Relaxed structures from a DFT study of these cases:
- an O vacancy with added F near the interface of GeO2 on Ge(001)
- an O vacancy near the interface of GeO2 on Ge(001)

They can include metastable forms and reference structures, such as a clean host or a free molecule. Learned potentials proposed many of the starting structures, and made any amorphous part.

A periodic cell (FGe124H6O62, charge -1), relaxed in r2SCAN:
193
Lattice="11.3532 0 0 0 11.3532 0 0.4811 -0.3806 28.5721" pbc="T T T"
O 4.995 4.831 0.086
H 4.34 9.287 0.056
O 5.894 0.408 0.518
O 3.155 2.813 0.807
O 8.574 8.253 0.768
H 11.132 5.418 0.987
Ge 7.229 1.326 1.272
Ge 2.053 7.434 1.297
Ge 9.767 9.479 1.306
Ge 1.962 1.651 1.46
Ge 4.28 4.019 1.492
Ge 10.171 4.36 1.524
Ge 3.864 9.182 1.487
Ge 7.425 7.127 1.585
Ge 0.195 8.387 2.643
Ge 2.954 5.622 2.747
Ge 3.043 11.177 2.718
Ge 8.617 11.188 2.655
Ge 0.172 2.759 2.762
Ge 5.912 2.752 2.784
Ge 5.734 8.355 2.843
Ge 8.706 5.605 2.981
Ge 10.073 1.262 4.094
Ge 1.515 9.865 4.148
Ge 4.489 1.25 4.155
Ge 1.551 4.199 4.198
Ge 10.193 7.039 4.242
Ge 7.189 9.854 4.166
Ge 7.252 4.146 4.275
Ge 4.403 6.902 4.27
Ge 3.02 2.719 5.535
Ge 8.699 2.688 5.591
Ge 2.959 8.412 5.578
Ge 8.673 8.451 5.569
Ge 0.112 11.246 5.59
Ge 5.817 5.523 5.687
Ge 0.183 5.584 5.676
Ge 5.851 11.248 5.657
Ge 1.567 1.322 6.968
Ge 10.091 4.132 7.028
Ge 7.266 7.003 6.999
Ge 4.396 9.813 7.018
Ge 10.065 9.84 7.046
Ge 7.28 1.307 7.057
Ge 4.4 4.097 7.062
Ge 1.596 7.001 7.071
Ge 2.973 -0.1 8.403
Ge 0.173 2.725 8.434
Ge 8.664 5.573 8.417
Ge 5.836 8.396 8.431
Ge 8.672 -0.106 8.492
Ge 5.842 2.706 8.472
Ge 3.006 5.556 8.475
Ge 11.493 8.407 8.458
Ge 1.585 9.83 9.849
Ge 4.384 1.292 9.858
Ge 10.116 1.318 9.885
Ge 1.575 4.131 9.881
Ge 7.257 4.172 9.857
Ge 4.438 6.982 9.885
Ge 10.069 6.971 9.869
Ge 7.235 9.807 9.879
Ge 5.766 -0.151 11.267
Ge 11.54 -0.123 11.286
Ge 3.002 2.72 11.308
Ge 8.697 2.778 11.265
Ge 5.833 5.548 11.31
Ge 11.507 5.561 11.276
Ge 3.011 8.426 11.282
Ge 8.653 8.385 11.3
Ge 7.179 1.355 12.557
Ge 1.613 1.258 12.736
Ge 10.122 4.162 12.741
Ge 1.589 6.99 12.669
Ge 7.224 6.978 12.736
Ge 10.123 9.803 12.689
Ge 4.392 4.156 12.752
Ge 4.388 9.816 12.792
Ge 8.612 -0.048 13.891
Ge 5.831 2.699 14.102
Ge 11.565 2.688 14.12
Ge 8.672 5.582 14.131
Ge 11.583 8.387 14.141
Ge 2.994 5.638 14.154
Ge 5.752 8.331 14.201
Ge 2.976 -0.132 14.279
Ge 7.296 9.854 15.328
Ge 10.025 1.248 15.385
Ge 1.631 4.134 15.537
Ge 7.146 4.222 15.47
Ge 10.148 6.978 15.549
Ge 4.477 1.28 15.644
Ge 4.421 6.88 15.765
Ge 1.581 9.748 15.764
Ge 9.141 8.945 16.617
Ge 8.82 2.937 16.678
Ge 10.898 10.779 16.727
Ge 5.992 -0.197 16.881
Ge 11.299 5.273 16.886
Ge 3.364 3.072 16.974
O 9.992 4.133 17.224
Ge 5.893 5.457 17.25
Ge 3.002 8.338 17.336
O 4.649 4.127 17.513
H 6.888 0.661 17.774
O 8.32 8.712 18.202
O 10.913 0.274 18.32
O 8.279 2.343 18.287
H 0.441 5.611 18.276
O 2.566 2.703 18.535
Ge 4.658 9.87 18.471
O 1.997 7.4 18.571
O 3.853 -0.065 19.223
F 5.198 6.886 19.529
O 10.549 7.528 19.505
Ge 9.108 8.534 19.74
O 1.087 9.71 19.656
Ge 8.404 3.166 19.806
O 7.071 4.344 19.841
Ge 0.884 7.983 19.801
O 5.644 9.376 19.891
Ge 11.144 10.867 19.862
O 9.998 3.837 20.034
Ge 2.87 3.207 20.173
O 4.14 4.413 20.384
O 9.685 10.051 20.417
Ge 6.122 7.863 20.659
O 1.435 4 20.776
O 7.881 7.827 20.758
Ge 4.076 0.357 20.89
O 0.376 0.715 20.961
Ge 5.761 4.572 20.989
O 8.164 2.007 21.1
O 3.157 1.805 21.178
O 5.751 0.654 21.328
Ge 11.145 3.892 21.345
O 1.235 7.559 21.472
O 6.051 6.178 21.71
O 3.533 10.371 21.889
Ge 6.729 1.882 22.081
O 10.838 5.393 22.15
O 5.984 3.447 22.302
O 5.625 8.384 22.396
Ge 11.395 1.067 22.637
O 10.812 2.706 22.58
Ge 0.386 6.733 22.773
Ge 4.43 9.551 23.126
O 10.227 -0.074 23.209
Ge 6.102 6.827 23.508
O 10.393 7.56 23.579
O 1.441 0.981 23.686
O 7.194 1.43 23.688
O 7.749 6.182 23.739
O 3.539 2.899 23.759
O 4.543 6.025 23.911
O 1.64 6.312 23.93
O 3.257 8.619 23.993
H 3.897 3.729 24.1
O 5.156 10.752 24.144
Ge 3.164 6.952 24.53
Ge 6.698 0.05 24.614
Ge 2.176 2.263 24.627
Ge 9.242 6.665 24.586
O 8.037 10.282 24.578
O 6.048 8.047 24.836
Ge 9.639 11.008 24.841
O 1.018 3.539 24.868
O 10.123 5.262 25.147
O 10.561 9.71 25.531
H 9.604 0.914 25.685
Ge 11.304 4.307 26
O 8.694 7.608 25.967
O 2.786 1.535 26.091
O 6.494 0.64 26.247
O 3.103 6.823 26.272
Ge 6.993 7.906 26.293
O 1.733 10.151 26.508
O 10.428 3.011 26.806
Ge 11.549 9.42 26.914
O 11.802 7.701 27.003
Ge 2.647 0.147 27.113
O 6.328 6.503 27.096
O 0.976 5.079 27.202
O 6.744 9.332 27.269
Ge 1.785 6.635 27.449
O 4.208 10.805 27.462
Ge 5.948 10.887 27.479
O 8.115 4.333 27.622
Ge 9.361 3.222 28.199
Ge 6.925 5.421 28.346
O 10.786 9.941 28.403
O 1.761 0.613 28.544
O 8.612 1.642 28.48

A periodic cell (FGe124H6O62, charge +1), relaxed in r2SCAN:
193
Lattice="11.3532 0 0 0 11.3532 0 0.4811 -0.3806 28.5721" pbc="T T T"
O 5.003 4.84 0.117
H 4.347 9.302 0.077
O 5.784 0.591 0.586
O 3.161 2.831 0.834
O 8.578 8.235 0.796
H 11.147 5.433 1.03
Ge 7.211 1.377 1.32
Ge 2.036 7.447 1.305
Ge 9.762 9.479 1.321
Ge 1.974 1.653 1.459
Ge 4.28 4.034 1.521
Ge 10.182 4.366 1.543
Ge 3.866 9.179 1.505
Ge 7.451 7.118 1.664
Ge 0.193 8.402 2.669
Ge 3.055 11.184 2.727
Ge 8.599 11.192 2.658
Ge 0.178 2.752 2.765
Ge 5.915 2.793 2.84
Ge 2.944 5.637 2.759
Ge 5.736 8.358 2.87
Ge 8.74 5.601 3.035
Ge 10.068 1.264 4.097
Ge 4.493 1.259 4.172
Ge 1.55 4.198 4.204
Ge 1.522 9.881 4.163
Ge 7.188 9.861 4.183
Ge 7.26 4.171 4.325
Ge 4.397 6.908 4.289
Ge 10.216 7.048 4.277
Ge 3.019 2.724 5.543
Ge 8.706 2.689 5.61
Ge 2.959 8.421 5.591
Ge 8.677 8.458 5.581
Ge 0.109 11.256 5.601
Ge 5.812 5.543 5.723
Ge 0.199 5.582 5.695
Ge 5.853 11.255 5.672
Ge 1.567 1.331 6.979
Ge 10.099 4.136 7.041
Ge 7.272 7.025 7.023
Ge 4.399 9.82 7.029
Ge 7.285 1.308 7.069
Ge 4.394 4.098 7.076
Ge 1.605 7.002 7.084
Ge 10.067 9.845 7.056
Ge 2.973 -0.096 8.408
Ge 0.175 2.729 8.449
Ge 8.667 5.578 8.424
Ge 8.675 -0.103 8.504
Ge 5.843 2.707 8.473
Ge 3.008 5.558 8.49
Ge 0.143 8.407 8.458
Ge 5.836 8.412 8.451
Ge 7.256 4.172 9.85
Ge 1.585 9.829 9.845
Ge 4.389 1.293 9.859
Ge 10.12 1.317 9.893
Ge 1.574 4.135 9.898
Ge 4.446 6.979 9.889
Ge 10.074 6.976 9.873
Ge 7.237 9.825 9.902
Ge 0.189 -0.132 11.283
Ge 5.767 -0.128 11.29
Ge 3.005 2.711 11.311
Ge 8.691 2.783 11.255
Ge 5.844 5.546 11.308
Ge 11.497 5.56 11.29
Ge 3.015 8.423 11.268
Ge 8.66 8.392 11.307
Ge 7.194 1.379 12.582
Ge 1.617 1.245 12.726
Ge 4.406 4.152 12.743
Ge 10.098 4.154 12.74
Ge 1.583 7.005 12.659
Ge 7.235 6.965 12.734
Ge 10.123 9.808 12.693
Ge 4.378 9.817 12.774
Ge 8.619 -0.042 13.904
Ge 5.804 2.69 14.141
Ge 11.553 2.676 14.079
Ge 2.953 5.587 14.119
Ge 11.573 8.383 14.14
Ge 8.699 5.615 14.16
Ge 5.799 8.373 14.161
Ge 2.976 -0.149 14.271
Ge 7.325 9.855 15.348
Ge 10.075 1.222 15.381
Ge 1.587 4.103 15.507
Ge 7.32 4.094 15.508
Ge 10.184 6.97 15.591
Ge 4.242 7.081 15.648
Ge 4.491 1.217 15.658
Ge 1.548 9.759 15.747
Ge 9.166 8.937 16.625
Ge 5.565 5.321 16.67
Ge 8.964 2.842 16.807
Ge 10.899 10.764 16.759
Ge 6.029 -0.222 16.917
Ge 3.245 2.944 16.91
Ge 11.338 5.263 16.921
O 10.027 4.141 17.313
O 4.501 4.149 17.391
Ge 2.928 8.413 17.36
H 6.894 0.645 17.83
O 8.384 8.751 18.23
H 0.564 5.609 18.274
O 10.865 0.219 18.356
O 8.429 2.189 18.365
O 2.47 2.5 18.436
F 6.246 6.623 18.449
Ge 4.679 9.786 18.431
O 2.095 7.409 18.635
O 3.943 -0.182 19.251
O 10.673 7.499 19.424
O 6.92 4.138 19.612
Ge 9.223 8.452 19.73
O 1.126 9.733 19.655
Ge 8.343 3.104 19.847
O 5.479 8.893 19.774
Ge 0.966 8.003 19.857
Ge 11.141 10.84 19.911
Ge 2.697 3.022 20.091
O 9.82 3.973 20.127
O 4.001 4.186 20.128
Ge 6.332 7.428 20.082
O 9.743 9.936 20.499
O 1.288 3.892 20.605
O 7.983 7.591 20.615
Ge 5.597 4.463 20.733
Ge 4.038 0.281 20.927
O 11.628 0.748 20.974
O 2.987 1.654 21.128
O 5.629 6.187 21.076
O 8.101 2.01 21.181
O 5.691 0.719 21.295
Ge 11.065 3.925 21.352
O 1.268 7.625 21.531
O 3.564 10.253 21.872
Ge 6.625 1.943 22.119
O 10.902 5.457 22.128
O 5.897 3.541 22.179
O 10.76 2.751 22.595
O 5.735 8.407 22.576
Ge 11.334 1.106 22.665
Ge 0.444 6.757 22.832
O 10.155 -0.015 23.237
Ge 4.471 9.52 23.168
O 10.463 7.594 23.644
O 1.391 1.003 23.689
O 3.466 2.909 23.68
O 7.735 6.433 23.736
O 7.024 1.561 23.752
Ge 6.149 7.188 23.817
O 1.732 6.282 23.92
O 4.701 6.168 24.007
H 3.984 3.596 24.117
O 3.271 8.654 24.091
O 5.084 10.859 24.104
Ge 6.612 0.121 24.648
Ge 2.155 2.268 24.631
Ge 9.268 6.747 24.645
Ge 3.213 6.975 24.58
O 7.978 10.386 24.59
Ge 9.58 -0.259 24.882
O 0.998 3.545 24.895
O 10.085 5.272 25.119
O 6.074 8.287 25.189
O 10.489 9.79 25.576
H 9.561 1.01 25.709
Ge 11.267 4.325 26.004
O 2.834 1.543 26.067
O 8.76 7.645 26.07
O 6.452 0.681 26.295
O 3.113 6.769 26.312
O 1.711 10.205 26.473
Ge 7.116 8.033 26.563
O 10.396 3.028 26.81
O 0.465 7.74 26.923
Ge 11.542 9.461 26.904
Ge 2.675 0.154 27.096
O 0.904 5.116 27.22
O 6.396 6.618 27.281
Ge 1.754 6.654 27.447
O 4.219 10.758 27.443
O 6.939 9.475 27.533
Ge 5.954 10.948 27.561
O 8.12 4.363 27.656
Ge 9.358 3.239 28.222
Ge 6.948 5.421 28.444
O 10.822 9.929 28.434
O 1.797 0.627 28.531
O 8.609 1.663 28.526

A periodic cell (FGe124H6O62, net moment 1 μB), relaxed in r2SCAN:
193
Lattice="11.3532 0 0 0 11.3532 0 0.4811 -0.3806 28.5721" pbc="T T T"
O 5.018 4.787 0.074
H 4.371 9.225 0.086
O 5.837 0.446 0.543
O 3.142 2.798 0.798
O 8.551 8.212 0.799
H 11.1 5.418 1.034
Ge 7.201 1.32 1.287
Ge 2.032 7.445 1.314
Ge 9.74 9.446 1.317
Ge 1.949 1.622 1.417
Ge 4.267 4.004 1.477
Ge 3.861 9.156 1.506
Ge 10.146 4.349 1.564
Ge 7.409 7.081 1.619
Ge 0.155 2.721 2.742
Ge 2.927 5.606 2.728
Ge 0.167 8.371 2.661
Ge 3.021 11.159 2.704
Ge 8.582 11.161 2.651
Ge 5.883 2.744 2.796
Ge 5.713 8.316 2.865
Ge 8.682 5.58 3.025
Ge 4.453 1.233 4.148
Ge 10.04 1.239 4.083
Ge 1.485 9.857 4.145
Ge 1.524 4.171 4.176
Ge 7.158 9.83 4.167
Ge 7.21 4.129 4.298
Ge 4.362 6.872 4.274
Ge 10.17 7.023 4.26
Ge 2.979 2.696 5.523
Ge 8.66 2.658 5.589
Ge 2.915 8.389 5.57
Ge 8.635 8.429 5.571
Ge 5.807 11.222 5.647
Ge 11.422 11.227 5.586
Ge 0.153 5.548 5.666
Ge 5.766 5.5 5.703
Ge 1.518 1.307 6.958
Ge 7.231 1.279 7.048
Ge 10.046 4.11 7.018
Ge 7.217 6.99 6.997
Ge 4.346 9.793 7.007
Ge 10.018 9.821 7.04
Ge 4.341 4.069 7.06
Ge 1.55 6.973 7.06
Ge 11.469 2.699 8.425
Ge 8.604 5.546 8.402
Ge 5.778 8.38 8.425
Ge 11.437 8.376 8.439
Ge 2.914 11.229 8.387
Ge 5.783 2.676 8.456
Ge 2.946 5.527 8.468
Ge 8.615 11.22 8.484
Ge 4.32 1.268 9.84
Ge 7.188 4.144 9.833
Ge 9.998 6.951 9.848
Ge 1.519 9.804 9.824
Ge 10.052 1.293 9.869
Ge 1.505 4.109 9.875
Ge 4.378 6.955 9.863
Ge 7.171 9.793 9.878
Ge 8.616 2.748 11.238
Ge 2.941 8.394 11.244
Ge 2.929 2.685 11.293
Ge 5.769 5.522 11.286
Ge 11.412 5.531 11.256
Ge 8.586 8.363 11.292
Ge 5.697 11.193 11.261
Ge 11.464 11.194 11.26
Ge 7.112 1.341 12.562
Ge 1.485 6.98 12.615
Ge 1.528 1.22 12.706
Ge 4.323 4.135 12.72
Ge 10.016 4.131 12.715
Ge 7.153 6.941 12.72
Ge 4.305 9.79 12.745
Ge 10.042 9.789 12.679
Ge 8.527 -0.078 13.902
Ge 11.452 2.646 14.062
Ge 5.74 2.676 14.1
Ge 2.843 5.578 14.07
Ge 8.608 5.575 14.14
Ge 5.704 8.347 14.147
Ge 11.492 8.36 14.115
Ge 2.886 -0.187 14.235
Ge 9.958 1.216 15.382
Ge 7.232 9.821 15.358
Ge 1.484 4.088 15.466
Ge 7.184 4.101 15.487
Ge 4.386 1.212 15.584
Ge 4.136 7.032 15.59
Ge 10.088 6.959 15.559
Ge 1.463 9.729 15.732
Ge 5.482 5.358 16.676
Ge 9.08 8.909 16.653
Ge 10.817 10.754 16.739
Ge 3.163 2.942 16.841
Ge 8.825 2.85 16.797
Ge 5.904 -0.21 16.864
Ge 11.236 5.249 16.886
O 4.431 4.092 17.299
O 9.91 4.145 17.274
Ge 2.846 8.37 17.35
H 6.769 0.666 17.772
F 6.009 6.22 18.116
H 0.46 5.596 18.239
O 10.868 0.227 18.328
O 8.328 8.662 18.253
O 8.349 2.203 18.383
O 2.401 2.534 18.393
Ge 4.572 9.817 18.403
O 1.982 7.374 18.62
O 3.871 -0.149 19.265
O 10.568 7.469 19.536
O 5.584 8.959 19.574
O 1.062 9.687 19.649
O 7.088 4.314 19.661
Ge 9.127 8.46 19.786
Ge 8.385 3.133 19.864
Ge 0.883 7.962 19.878
Ge 11.111 10.835 19.881
Ge 2.736 3.091 20.016
O 4.128 4.133 19.977
O 9.963 3.83 20.083
O 9.676 9.991 20.449
O 1.392 4.028 20.605
Ge 5.656 4.616 20.63
O 7.918 7.741 20.818
Ge 6.171 7.886 20.781
Ge 3.988 0.363 20.925
O 11.658 0.722 20.945
O 5.425 6.319 20.918
O 2.94 1.738 21.098
O 8.068 2.086 21.225
O 5.634 0.825 21.309
Ge 11.164 3.914 21.343
O 1.244 7.601 21.549
O 3.505 10.369 21.919
Ge 6.556 2.077 22.114
O 5.9 3.707 22.12
O 10.902 5.421 22.142
O 5.755 8.604 22.346
Ge 11.445 1.075 22.645
O 10.951 2.744 22.613
Ge 0.461 6.707 22.864
Ge 4.474 9.548 23.12
O 10.239 -0.01 23.235
O 1.507 0.924 23.661
O 3.635 2.802 23.709
O 10.494 7.502 23.733
O 6.904 1.657 23.757
Ge 6.309 6.668 23.777
O 1.771 6.226 23.925
H 3.963 3.664 24.003
O 3.358 8.54 23.975
O 4.663 5.915 24.141
O 7.919 5.897 24.136
O 5.116 10.766 24.179
O 8.003 10.478 24.535
Ge 6.612 0.176 24.626
Ge 2.299 2.16 24.619
Ge 3.266 6.899 24.582
Ge 9.409 6.583 24.804
Ge 9.623 -0.242 24.865
O 6.238 8.054 24.916
O 1.182 3.434 25
O 10.387 5.229 25.281
O 10.491 9.779 25.569
H 9.639 1.02 25.704
O 2.958 1.365 26.021
Ge 11.486 4.209 26.138
O 8.844 7.597 26.138
O 6.434 0.674 26.294
O 3.12 6.893 26.329
Ge 7.134 7.928 26.406
O 1.718 10.066 26.507
O 10.536 2.95 26.919
Ge 11.508 9.38 26.904
O 11.765 7.651 26.982
Ge 2.687 0.032 27.088
O 6.391 6.54 27.176
O 1.134 5.029 27.324
O 6.88 9.377 27.35
Ge 1.799 6.663 27.477
O 4.224 10.652 27.478
Ge 5.957 10.868 27.502
O 8.155 4.317 27.613
Ge 9.376 3.199 28.232
Ge 6.953 5.379 28.365
O 10.792 9.891 28.424
O 1.788 0.583 28.486
O 8.608 1.627 28.508

A periodic cell (FGe124H6O62, charge -1), relaxed in r2SCAN:
193
Lattice="11.3532 0 0 0 11.3532 0 0.4811 -0.3806 28.5721" pbc="T T T"
O 4.974 4.827 0.126
H 4.32 9.268 0.061
O 5.939 0.314 0.543
O 3.133 2.808 0.846
O 8.565 8.253 0.789
H 11.131 5.406 1.012
Ge 7.226 1.297 1.279
Ge 2.032 7.408 1.292
Ge 9.761 9.479 1.311
Ge 1.938 1.641 1.48
Ge 4.264 4.01 1.523
Ge 10.156 4.347 1.523
Ge 3.838 9.161 1.49
Ge 7.407 7.118 1.573
Ge 0.184 8.372 2.645
Ge 3.024 11.16 2.722
Ge 8.614 11.179 2.675
Ge 5.9 2.728 2.789
Ge 0.151 2.752 2.776
Ge 2.935 5.617 2.765
Ge 5.718 8.344 2.841
Ge 8.685 5.596 2.976
Ge 10.06 1.256 4.113
Ge 4.469 1.235 4.16
Ge 1.531 4.192 4.21
Ge 10.172 7.029 4.241
Ge 7.17 9.843 4.17
Ge 1.497 9.852 4.155
Ge 7.235 4.136 4.277
Ge 4.39 6.898 4.278
Ge 3.001 2.708 5.54
Ge 8.679 2.682 5.601
Ge 2.943 8.404 5.585
Ge 8.655 8.44 5.572
Ge 0.098 11.236 5.602
Ge 5.799 5.513 5.697
Ge 0.16 5.579 5.681
Ge 5.832 11.237 5.663
Ge 1.551 1.314 6.979
Ge 10.071 4.128 7.036
Ge 7.249 6.998 7.008
Ge 4.376 9.807 7.026
Ge 7.259 1.299 7.062
Ge 4.377 4.088 7.068
Ge 1.576 6.993 7.075
Ge 10.044 9.831 7.052
Ge 2.953 -0.108 8.415
Ge 0.15 2.716 8.441
Ge 8.642 5.566 8.428
Ge 5.816 8.393 8.439
Ge 8.651 -0.112 8.498
Ge 5.821 2.699 8.476
Ge 2.983 5.548 8.482
Ge 11.476 8.4 8.461
Ge 4.366 1.287 9.864
Ge 10.092 1.312 9.893
Ge 1.548 4.124 9.889
Ge 7.232 4.163 9.863
Ge 4.42 6.975 9.886
Ge 10.047 6.97 9.872
Ge 1.561 9.824 9.857
Ge 7.214 9.809 9.891
Ge 5.75 -0.142 11.283
Ge 11.51 -0.132 11.293
Ge 2.975 2.708 11.313
Ge 8.668 2.772 11.273
Ge 5.815 5.547 11.315
Ge 11.471 5.552 11.28
Ge 2.996 8.42 11.281
Ge 8.637 8.387 11.31
Ge 7.167 1.355 12.591
Ge 1.586 1.245 12.737
Ge 4.369 4.154 12.744
Ge 1.551 6.992 12.651
Ge 7.213 6.97 12.744
Ge 10.091 9.807 12.709
Ge 10.083 4.158 12.75
Ge 4.369 9.82 12.787
Ge 8.582 -0.059 13.944
Ge 5.78 2.689 14.119
Ge 11.531 2.681 14.106
Ge 2.922 5.605 14.122
Ge 11.557 8.381 14.134
Ge 8.672 5.607 14.168
Ge 5.779 8.373 14.186
Ge 2.949 -0.148 14.277
Ge 10.032 1.24 15.407
Ge 7.285 9.858 15.421
Ge 1.572 4.114 15.532
Ge 7.23 4.117 15.479
Ge 10.152 6.998 15.593
Ge 4.238 7.05 15.64
Ge 4.445 1.253 15.652
Ge 1.554 9.727 15.747
Ge 5.598 5.387 16.744
Ge 9.165 8.961 16.691
Ge 10.928 10.785 16.749
Ge 8.865 2.874 16.789
Ge 5.931 -0.197 16.938
Ge 11.291 5.274 16.916
Ge 3.272 3.011 16.953
O 9.934 4.19 17.232
O 4.527 4.166 17.429
Ge 2.967 8.4 17.384
H 6.827 0.701 17.794
F 6.279 6.224 18.104
O 11.08 0.259 18.332
H 0.483 5.555 18.294
O 8.458 8.738 18.293
O 8.361 2.24 18.363
O 2.567 2.645 18.532
Ge 4.643 9.841 18.54
O 2.075 7.305 18.552
O 3.813 -0.123 19.314
O 10.674 7.424 19.465
O 1.238 9.616 19.56
O 5.531 8.915 19.696
O 7.05 4.205 19.843
Ge 0.987 7.9 19.817
Ge 9.262 8.436 19.826
Ge 8.407 3.101 19.889
Ge 11.331 10.8 19.857
O 10.003 3.791 20.047
Ge 2.878 3.222 20.162
O 4.202 4.345 20.282
O 9.916 9.968 20.428
O 1.437 4.072 20.67
O 8.004 7.941 20.878
Ge 3.983 0.387 20.972
O 0.553 0.604 20.999
Ge 5.782 4.566 21.025
Ge 6.775 9.361 21.019
O 5.67 0.775 21.236
O 3.042 1.828 21.203
O 8.185 1.941 21.179
Ge 11.183 3.888 21.328
O 1.269 7.543 21.509
O 5.952 6.139 21.658
O 3.519 10.426 22.019
Ge 6.705 1.869 22.112
O 10.859 5.371 22.155
O 5.973 3.422 22.339
O 5.594 8.46 22.422
O 10.914 2.659 22.53
Ge 11.466 1.012 22.639
Ge 11.731 6.724 22.801
O 10.252 -0.092 23.193
Ge 4.414 9.524 23.227
Ge 6.039 6.826 23.318
O 10.37 7.554 23.562
O 7.155 1.384 23.711
O 7.71 6.198 23.664
O 1.45 0.952 23.766
O 3.53 2.899 23.788
O 4.479 6.019 23.872
H 3.844 3.778 24.042
O 1.591 6.317 23.997
O 3.187 8.63 24.064
O 5.111 10.745 24.267
Ge 9.175 6.655 24.526
Ge 3.152 6.941 24.542
O 8.037 10.257 24.572
Ge 6.685 0.012 24.652
Ge 2.169 2.275 24.661
O 5.974 7.965 24.795
Ge 9.636 10.995 24.817
O 0.998 3.545 24.877
O 10.076 5.257 25.116
O 10.559 9.712 25.543
H 9.594 0.908 25.65
O 8.637 7.572 25.938
Ge 11.257 4.32 25.976
O 2.772 1.57 26.143
Ge 6.924 7.847 26.228
O 6.54 0.604 26.298
O 3.083 6.795 26.297
O 1.736 10.157 26.545
O 10.4 3.011 26.795
Ge 11.541 9.437 26.928
Ge 2.639 0.165 27.139
O 6.282 6.465 27.097
O 11.783 7.721 27.07
O 0.903 5.087 27.211
O 6.656 9.26 27.241
Ge 1.754 6.62 27.442
Ge 5.945 10.842 27.494
O 8.084 4.302 27.647
O 4.2 10.863 27.555
Ge 9.349 3.206 28.195
Ge 6.899 5.41 28.34
O 10.765 9.959 28.419
O 8.62 1.622 28.504
O 1.731 0.618 28.567
